Calculated properties

We ran hybrid DFT (HSE06) on HfBa2Te2Se2 [Pbam, no. 55] and found that its calculated min. direct gap is 1.44 eV.
We ran hybrid DFT (HSE06) on Bi4Al2Ba3 [C2/c, no. 15] and found that its total magnetic moment per atom is 0.00 μB per atom.
When the (211) CdAu6Y2 surface [Immm, no. 71] is calculated with DFT (r2SCAN), the surface energy σ is 1.02 J/m2.
When Cu5CoGa2S8 [I-4m2] (wavelength: 555, thickness: 200) is calculated with r2SCAN, from the optical spectrum, the conduction-electron plasma energy is 2.07 eV.
We ran r2SCAN+rVV10 on Lu2PSe [R-3m, no. 166] and found that its elastic shear modulus is 65 GPa and its modulus of elasticity in tension is 159 GPa.
We ran r2SCAN+rVV10 on Sn4Ru3Sb3 [Im-3m, no. 229] and found that its ΔE_f is -0.23 eV atom⁻¹.
We ran DFT (r2SCAN) on Tc5Mo2Ge2 [P3m1, no. 156] and found that its ΔE_f is -0.07 eV atom⁻¹.
We ran GW (G0W0 from r2SCAN) on BSO4F [P3, no. 143] and found that its calculated E_gap is 11.14 eV.
When Sn4BiPTe4 [Cm, no. 8] (temperature: 300) is calculated with PET-OMat, anharmonic (SCPH), on a structure that the potential relaxed and DFT didn't, the lattice anharmonicity σ at 300 K (SCPH with a machine-learned force field, zero-point effects omitted) is 0.38.
We ran DFT (r2SCAN) on La4PbSi3O13 [P6_3, no. 173] and found that its density ρ is 5.88 g/cm^3, its decomposition energy (negative if stable) is -19 meV/atom and its cohesive energy E_c is 6.65 eV atom⁻¹.
When MoV7Nb3Hf [R3m, no. 160] is calculated with DFT (r2SCAN), the ΔE_f is -0.07 eV atom⁻¹.
When SrIrO4 [Cm] is calculated with DFT (r2SCAN), the atomic volume is 15.5 Å^3/atom.
When AlFeN2 [Pna2_1, no. 33] is calculated with DFT (r2SCAN), the ΔE_f is -0.83 eV atom⁻¹.
When Mg9CuO10 [C2/m, no. 12] is calculated with r2SCAN+U, the largest local moment is 0.72 μ_B, the saturation magnetization is 0.00 T and the energy advantage of parallel spin alignment over the best alternative arrangement is -1 meV per magnetic atom.
We ran DFT (r2SCAN) on AlTi2Mg3B12 [P6mm, no. 183] and found that its elastic shear modulus is 156 GPa and its modulus of elasticity in tension is 367 GPa.
When BiHgCaNa [F-43m, no. 216] (temperature: 300, carriers: holes, doping: 19) is calculated with strained cells' stresses (r2SCAN+rVV10), the P-wave modulus M as provided to AMSET is 64 GPa.